Simulation summary

At the r²SCAN+rVV10 level, a free-standing (111) film of 5 cation layers cut from monoclinic (P21/c) HfO2 (1×2 cell, bare) (remark: not checked against measurements) shows an ECoN in cation layer 1 from the surface (mean of both sides) of 5.6, an ECoN in cation layer 2 from the surface (mean of both sides) of 6.7 and an ECoN in cation layer 3 from the surface (mean of both sides) of 6.7.
According to r²SCAN+rVV10, a freestanding (0001)-oriented film of wurtzite ZnO (P63mc, 4 cation layers thick) (2×2 cell, adsorbates: OH⁻ (positive face) and H⁺ (negative face), coverage 2 per 36 Å² on each face) (remark: not checked against measurements) has an ECN of cation layer 1 from the P+ surface of 4.3, an ECN of cation layer 2 from the P+ surface of 4.0, an ECN of cation layer 3 from the P+ surface of 4.0 and an ECN of cation layer 4 from the P+ surface of 3.8.
According to r²SCAN+rVV10, an m-Hf0.5Zr0.5O2 (-111) slab in vacuum (P21/c, 3 cation layers) (Hf and Zr alternating from plane to plane, clean and uncapped) (remark: not checked against measurements) has an ECoN in cation layer 1 from the surface (mean of both sides) of 5.8 and an ECoN in cation layer 2 from the surface (mean of both sides) of 6.8.
According to r²SCAN+rVV10, a free-standing (-101) film of 8 cation layers cut from monoclinic (P21/c) ZrO2 (at -3% biaxial strain, bare) (remark: not checked against measurements) has an ECoN in cation layer 1 from the surface (mean of both sides) of 5.3, an ECoN in cation layer 2 from the surface (mean of both sides) of 6.9, an ECoN in cation layer 3 from the surface (mean of both sides) of 6.7 and an ECoN in cation layer 4 from the surface (mean of both sides) of 6.8.
According to r²SCAN+rVV10, the 5-cation-layer unsupported (101) slab of anatase TiO2 (space group I41/amd) (adsorbate-free) (remark: not checked against measurements) has an ECoN in cation layer 1 from the surface (mean of both sides) of 5.1, an ECoN in cation layer 2 from the surface (mean of both sides) of 5.9 and an ECoN in cation layer 3 from the surface (mean of both sides) of 5.9.
According to r²SCAN+rVV10, c-CeO2(100) (fluorite, Fm-3m, free-standing slab, 5 cation layers) (adsorbate-free) (remark: not checked against measurements) has an ECoN in cation layer 1 from the surface (mean of both sides) of 5.3, an ECoN in cation layer 2 from the surface (mean of both sides) of 7.4 and an ECoN in cation layer 3 from the surface (mean of both sides) of 7.7.
According to r²SCAN+rVV10, an unsupported (101) slab of rutile SnO2 (space group P42/mnm) containing 6 cation layers (under +2% biaxial strain, clean surfaces) (remark: not checked against measurements) has an ECoN in cation layer 1 from the surface (mean of both sides) of 4.7, an ECoN in cation layer 2 from the surface (mean of both sides) of 6.0 and an ECoN in cation layer 3 from the surface (mean of both sides) of 6.0.
At the r²SCAN+rVV10 level, an unsupported slab model of β-Ga2O3(001) built from 6 cation layers of the C2/m crystal (indexing cell 12.2 × 3.0 × 5.8 Å, surface cell 2×1, HCl coverage per face: 2 per 37 Å²) (remark: not checked against measurements) shows an ECoN in cation layer 1 from the surface (mean of both sides) of 4.8, an ECoN in cation layer 2 from the surface (mean of both sides) of 4.9 and an ECoN in cation layer 3 from the surface (mean of both sides) of 4.9.
At the r²SCAN+rVV10 level, a free-standing (0001) film of 4 cation layers cut from hexagonal (P-3m1) La2O3 (hkl relative to a 3.9 Å × 3.9 Å × 6.1 Å cell, unpassivated) (remark: not checked against measurements) shows an ECoN in cation layer 1 from the surface (mean of both sides) of 4.8 and an ECoN in cation layer 2 from the surface (mean of both sides) of 6.0.
At the r²SCAN+rVV10 level, a free-standing α-PbO2-type (Pbcn) GeO2(001) slab with 6 cation layers (hkl relative to a 4.3 Å × 5.3 Å × 4.8 Å cell, unpassivated) (remark: not checked against measurements) shows an ECoN in cation layer 1 from the surface (mean of both sides) of 4.0, an ECoN in cation layer 2 from the surface (mean of both sides) of 6.0 and an ECoN in cation layer 3 from the surface (mean of both sides) of 6.0.
At the r²SCAN+rVV10 level, a cubic MgO (100) slab model (rock salt, Fm-3m, 8 cation layers, no substrate) ((2×2) cell, 2 HCl(ads)/35 Å² on each side) (remark: not checked against measurements; sensitive to the arrangement of H) shows an ECoN in cation layer 1 (numbered from the side with the higher vacuum level) of 5.1, an ECoN in cation layer 2 (numbered from the side with the higher vacuum level) of 6.0, an ECoN in cation layer 3 (numbered from the side with the higher vacuum level) of 6.0, an ECoN in cation layer 4 (numbered from the side with the higher vacuum level) of 6.0, an ECoN in cation layer 5 (numbered from the side with the higher vacuum level) of 6.0 and an ECoN in cation layer 6 (numbered from the side with the higher vacuum level) of 6.0.
According to r²SCAN+rVV10, a freestanding (0001)-oriented film of wurtzite GaN (P63mc, 3 cation layers thick) (bare, faces named by its polarization as cut) (remark: not checked against measurements; the film left that phase as it relaxed, and what it became depends on the search) has an ECN of cation layer 1 from the P+ surface of 3.0, an ECN of cation layer 2 from the P+ surface of 3.0 and an ECN of cation layer 3 from the P+ surface of 3.0.